{"formula": "Ti2CN", "sg": "I4_1/amd", "case": "migration of the Cr interstitial, chemically ordered alloy", "xc": "DFT-r2SCAN", "Bader charge of Cr (in the lowest state) [e]": 0.82, "magnetic moment of Cr (in the lowest state) [μB]": 0, "relaxation volume (in the lowest state) [Å³]": 17.5, "shortest Cr-N distance (in the lowest state) [Å]": 1.82, "shortest Cr-C distance (in the lowest state) [Å]": 1.83, "shortest Cr-Ti distance (in the lowest state) [Å]": 1.90}
{"formula": "Mo", "sg": "Im-3m", "case": "(100) cleavage through a layer of substitutional Cr on Mo sites, Γ_Cr = 2.52 nm⁻² (1 per 4 primitive 2D cells), cell charge q = 0, cut between atomic planes spaced by 1.58 Å, post-cleavage state with Cr on the geometry-optimized surface", "xc": "DFT-r2SCAN", "remark": "r2SCAN probably overstates the clean faces' magnetism", "Bader charge of Cr [e]": 0.30, "shortest Cr-Mo distance [Å]": 2.732, "height of Cr above the outermost host atom [Å]": 0.17, "magnetic moment of Cr [μB]": 3.30}
{"formula": "intermetallic RuAl", "sg": "Pm-3m", "case": "vacancy-assisted Cr migration, on the Ru sublattice, in a pair with one Ru vacancy", "xc": "DFT-r2SCAN", "Bader charge of Cr (at the transition state) [e]": 0.26, "magnetic moment of Cr (at the transition state) [μB]": 3.22, "relaxation volume (at the transition state) [Å³]": 4.6, "shortest Cr-Al distance (at the transition state) [Å]": 2.64, "shortest Cr-Ru distance (at the transition state) [Å]": 2.85}